Calculated properties

Ca3Zr2HfO9 in P-3m1
functional: DFT (PBE)
directional harmonic mean hole mass ⟨1/mh*⟩⁻¹: 1.417 m₀

Zr₂SrBaO₆ in Imm2, #44, at 4 GPa
functional: DFT (r2SCAN)
volume: 14.1 Å3/atom